Simulation summary

KTaO₃ (space group Pm-3m, #221), (001)-plane biaxial strain: +1.2% by DFT-PBEsol -> energy relative to the unstrained cell 5.320 meV/atom, mean in-plane stress, positive in tension 5.653 GPa
Mo₃Ti (space group Pm-3n, #223) by DFT-PBEsol -> volume 16 Å³ per atom
beta-Sn (space group I41/amd), +2% biaxial strain in the (001) plane by DFT-PBEsol -> resistivity from phonons at 300 K (in the basal plane) 9.604 μΩ cm, resistivity from phonons at 300 K (along c) 13.44 μΩ cm, electron-phonon coupling constant λ 0.812, electrons' mean free path at 300 K 8.286 nm [observed: unstrained Sn (I41/amd): electron–phonon coupling constant 0.7; unstrained Sn (tetragonal, I41/amd): resistivity 13.3 μΩ cm (along c, 298 K); unstrained Sn (β, I41/amd): resistivity 9.9 μΩ cm (single crystal, in the basal plane, 298 K)]
L12 ScAl₃ (space group Pm-3m, #221), external pressure of 2.5 GPa by DFT-PBEsol (remark: without LO-TO splitting) -> top optical phonon 352 cm⁻¹